crystal; space group; method; result
ordered BaMg₀.₅Zn₁.₅Al₂; P4̄m2, no. 115; r²SCAN; "mean Bader basin volume (Ba) 27.0 Å³; mean Bader basin volume (Mg) 8.5 Å³; mean Bader basin volume (Zn) 25.4 Å³; mean Bader basin volume (Al) 24.1 Å³"
La2Ag3GaAl4; P-4m2; r²SCAN; "mean Bader basin volume (La) 23.4 Å³; mean Bader basin volume (Ag) 28.7 Å³; mean Bader basin volume (Ga) 24.5 Å³; mean Bader basin volume (Al) 13.5 Å³"
CoV2F9; C2; r²SCAN+U; "mean Bader basin volume (Co) 8.9 Å³; mean Bader basin volume (V) 7.1 Å³; mean Bader basin volume (F) 15.0 Å³"
Ac2 As1 O2; P1̄, no. 2; r²SCAN; "mean Bader basin volume (Ac) 24.1 Å³; mean Bader basin volume (As) 34.7 Å³; mean Bader basin volume (O) 15.5 Å³"